{"formula": "4H-SiC", "case": "boron-magnesium pair (B_C–Mg_Si), 4H polytype, charge -2, spin 1/2, on the quasi-cubic site of C and the quasi-cubic site of Si, about C3v symmetry, nucleus: Si with 4 C at 1.89 to 1.91 Å, 2.89 Å from the atom with the most spin", "xc": "HSE06", "remark": "the isotropic part lacks core polarization", "isotropic ²⁹Si hyperfine coupling a [MHz]": -21.4, "axial ²⁹Si hyperfine coupling b (A∥ = a + 2b) [MHz]": -0.23}